Computed values

interstitial C at the asymmetric 70° grain boundary (10 -6 -4 1)/(8 -6 -2 -9) in hcp Ru, site ranked 39 of 94 from the most stable by a learned potential, 0.99 solute atoms per nm² by r2SCAN + Landauer transport (remark: this method missed its lab check on pure metals' clean boundaries) => specific resistance added to the clean boundary's 0.055 fΩ m², specific resistance 0.814 fΩ m², mean electron reflection probability (incident from the (10 -6 -4 1) grain) 53.4 %, mean electron reflection probability (incident from the (8 -6 -2 -9) grain) 59.0 %, Landauer conductance per area 0.6906 ×10¹⁵ S/m²
F-decorated Σ13(510)/[001] STGB in bcc-Mo, interstitial, 3.95 solute atoms per nm² by r2SCAN + Landauer transport (remark: this method missed its lab check on pure metals' clean boundaries; may not be converged) => specific resistance added to the clean boundary's 0.675 fΩ m², specific resistance 1.26 fΩ m², mean electron reflection probability 60.9 %, Landauer conductance per area 0.4825 ×10¹⁵ S/m²
W at the Σ11 [1-10] symmetric tilt grain boundary with (113) boundary plane in fcc Cu, substituting for Cu, 4.72 solute atoms per nm² by r2SCAN + Landauer transport (remark: this method missed its lab check on pure metals' clean boundaries; may not be converged) => specific resistance added to the clean boundary's 1.13 fΩ m², specific resistance 1.20 fΩ m², mean electron reflection probability 57.6 %, Landauer conductance per area 0.4816 ×10¹⁵ S/m²